Computed values

CoAl15Sb12As4 (R3m, No. 160) | r2SCAN+rVV10 | maximum local magnetic moment 2.00 μ_B | magnetic polarization J 0.03 T | abs(P(EF)) 92 % | energy of the lowest non-ferromagnetic order relative to the ferromagnetic state 48 meV per magnetic atom
Hf2ZrN2 (R-3m, No. 166) | r2SCAN meta-GGA | volumetric mass density 11.26 g/cc | energy relative to competing phases 2 meV/atom | E_coh per atom 7.25 eV per atom | D(EF) 0.27 per eV per atom
(310) tetragonal lanthanum orthovanadate surface | r2SCAN meta-GGA | specific surface energy 0.66 J/m²
Cd2Sn2As3N (C2) | r2SCAN+rVV10 | elongation of the Wulff shape 1.05 | Wulff shape flatness 1.032
CdZnPb2Sb4 (I-4, No. 82) | HSE06 hybrid DFT | computed band gap 0.00 eV
CrNiB (Pnma, No. 62), spin polarization neglected | r2SCAN meta-GGA | volumetric mass density 7.52 g/cc | E_coh per atom 4.98 eV per atom | D(EF) 0.732 per eV per atom
Ca4ZrN4 (P-1, No. 2) | HSE06 hybrid DFT | computed band gap 2.16 eV
La32AsN31 (Pm-3m) | r2SCAN meta-GGA | volumetric mass density 6.77 g/cc | energy relative to competing phases 42 meV/atom | E_coh per atom 5.83 eV per atom
Cs2AgTaS4 (Fddd, No. 70) | r2SCAN+rVV10 | shear elastic modulus 8 GPa | modulus of elasticity 20 GPa
GdHCl2 (P21/m, No. 11) | r2SCAN+rVV10 | maximum local magnetic moment 6.82 μ_B | magnetic polarization J 0.00 T | energy of the lowest non-ferromagnetic order relative to the ferromagnetic state -3 meV per magnetic atom
CaMg28FeCr2O32 (Fmmm) | HSE06 hybrid DFT | maximum local magnetic moment 3.37 μ_B | magnetic polarization J 0.08 T | energy of the lowest non-ferromagnetic order relative to the ferromagnetic state -4 meV per magnetic atom
MgZnGe (P4/nmm, No. 129) | DFT (PBEsol) | mean E_vac for a set of vacancies 0.30 eV
dipotassium sodium aluminum hexafluoride (K2NaAlF6) (Fm-3m, No. 225) | r2SCAN meta-GGA | magnetic moment per atom 0.00 Bohr magnetons per atom
2H-vanadium(IV) selenide (P63/mmc, No. 194) | r2SCAN+rVV10 | exfoliation energy (E_exf) 21.6 meV/Å^2 | non-dispersion part of the exfoliation energy 4.5 meV/Å^2
(01-18) Zr3TaC2N2 surface (R-3m, No. 166) | r2SCAN meta-GGA (remark: on (01−18), with the saddle 0.49 eV below the gas) | energy barrier for dissociating gaseous H2O on the surface (r²SCAN) 0.00 eV
Sn4SeBr6 (Cm) | r2SCAN+rVV10 | magnetic moment per atom 0.00 Bohr magnetons per atom
PtAs (P-3m1, No. 164) | DFT (PBEsol) | atomic volume 19.1 A^3/atom
(102) BiZr2O2 surface (I4/mmm, No. 139) | r2SCAN+rVV10 | specific surface energy 1.29 J/m²
B2 TiZn (Pm-3m), (221) surface | r2SCAN meta-GGA | workfunction 3.91 eV
Ti5GaSb2 (I4/mcm), (211) surface | r2SCAN meta-GGA | specific surface energy 1.77 J/m²
(20-21) V3GaC2 surface (P63/mmc, No. 194) | DFT (PBEsol) | specific surface energy 2.35 J/m²
W31Cd (Fm-3m, No. 225) | DFT-LDA | bulk modulus 327 GPa
YMgSn (P-62m) | r2SCAN meta-GGA | maximum local magnetic moment 0.28 μ_B | magnetic polarization J 0.13 T | abs(P(EF)) 11 % | energy of the lowest non-ferromagnetic order relative to the ferromagnetic state 7 meV per magnetic atom
LiSrCa2 (P4mm, No. 99) | r2SCAN meta-GGA | atomic volume 40.9 A^3/atom